First-principles data

We ran PBEsol on r2SCAN geometries on dissolved Ge in TaN (space group P-6m2) (rich limits set by the pure elements or spontaneous vacancies, ignoring other compounds) (remark: the same calculation in r2SCAN missed its lab check; may not be converged with the cell's size; this route is in doubt) and found that its equilibrium activation energy for diffusion by the N vacancy mechanism, relative to its most stable site (Ta-rich limit) is 6.16 eV and its equilibrium E$_{a}$ for N-vacancy-assisted diffusion from the ground-state site, N-rich is 14.09 eV.